Computed values

KSnO3 (P4mm), Pb substituting for Sn, 12.5% Pb by DFT-r2SCAN (remark: doubtful) => N(E) within ~0.4 eV of EF 0.748 states/eV per atom
ordered SnGe₀.₅Si₁.₅N₄ (Pm), neutral silicon vacancy (V_Si) (site 2 of 3), 28-atom cell, μi = μi(pure element) by DFT-PBE => E_form 9.00 eV
Ta₂Si₃C₅ (I-4m2), nitrogen atom occupying a carbon lattice site (N_C) (site 2 of 3), N doping level: 20% by DFT-PBEsol => N(E) within ~0.4 eV of EF 0.482 states/eV per atom
HfTa₂C₃ (I4/mmm) by DFT-PBEsol => elastic stiffness c33 715.3 GPa, elastic stiffness c44 188.3 GPa, Poisson's ratio (Hill) 0.213
BiSbSe₃, arsenic atom occupying a selenium lattice site (As_Se) (next to 3 Sb) in a sheet, 1 of 21 replaced by DFT-PBEsol => a-axis length 4.042 Å, height difference Δz between the highest and lowest atoms 7.062 Å, mean distance between the dopant and its 3 nearest neighbours 2.732 Å, per-atom area change ΔA/A0 -0.660 %
ZrSnSSe₃ (Cm), two-dimensional (2D) nanosheet, 2 layers thick by DFT-r2SCAN => computed minimum direct band gap 1.176 eV
Sb2Te3 (Pnma), sheet, 1 layer by PBE+D3(BJ) => avg. NN distance rNN 2.920 Å, height difference Δz between the highest and lowest atoms 6.596 Å, a-axis length 4.236 Å, lattice constant b 10.34 Å
HgZn₂Se₃ (Imm2) by RPBE (remark: doubtful: it includes the strain energy of another functional's geometry) => E_form -0.42 eV/atom
GeSiN₂O (0 1 0) (Cm), film thickness 6.0 Å by PBE+D3(BJ) (remark: doubtful: it includes the strain energy of another functional's geometry) => surface energy γ 2.03 J/m^2
Sc2InGaN4 (P21/m), (010) surface, 6.3 Å film by DFT-r2SCAN => IP 4.29 eV
Na₂CoGaO₄ (C2/m) by DFT-PBEsol => E_form -1.61 eV/atom
6H-Ba₄Ta₂O₉ (P6₃/m), niobium atom occupying a tantalum lattice site (Nb_Ta), 1 of 4 replaced by DFT-r2SCAN => substitution energy 0.64 eV
ordered Sc₀.₆In₀.₂Ga₀.₂N (R3m) by HSEsol => computed E_gap 2.18 eV
Ta2NbSi6 (C222) by SevenNet-l3i5 (machine-learned potential) (remark: without LO-TO splitting) => highest-frequency Γ mode without LO–TO splitting 383 cm⁻¹
ordered Al₀.₇₅In₀.₂₅Sb₀.₅As₀.₅ (Cmm2) by MACE-MPA-0 (machine-learned potential) => bulk modulus B0 56 GPa
ordered PtS₀.₅Se₁.₅ (Cm) by DFT-PBEsol => N(E) within ~0.4 eV of EF 0.238 states/eV per atom
ordered Cd₀.₅Zn₀.₅Se (R3m), +2% in-plane biaxial strain, (0001)-oriented (pseudocubic {111}) by DFT-PBEsol => a-axis length 4.214 Å, lattice parameter c 20.16 Å
Al2PAs (R3m) by DFT-PBEsol => a-axis length 3.941 Å, lattice parameter c 19.32 Å
Cr₄SO₃Br₄, two-dimensional (2D) nanosheet by DFT-PBEsol => net spin moment 1.00 μ_B/atom
ScTe2Sb3Se (R3m), (11-20) surface, 10.4 Å film by r²SCAN+D3(BJ)-ATM => N(E) within ~0.2 eV of EF 0.260 states/eV per atom
HfVO₄ (P2₁/c) by DFT-PBE => N(E) within ~0.4 eV of EF 0.412 states/eV per atom, spin polarization near the Fermi level 98.68 %, largest on-site spin moment 0.995 μB
ordered Li₀.₅Na₀.₅AgO (C2/c) by MACE-MPA-0 (machine-learned potential) => Debye temperature derived from elastic moduli 255.3 K
CoTe (11-20) (P6₃/mmc), film thickness 3.9 Å by DFT-PBE => avg. NN distance rNN 2.519 Å, slab thickness d between the centres of the outermost atoms 2.592 Å, minimum distance between any two atoms 2.519 Å
PbSn2Se3 (P-3m1), (11-20) surface, 8.5 Å film by DFT-PBEsol => computed minimum direct band gap 0.721 eV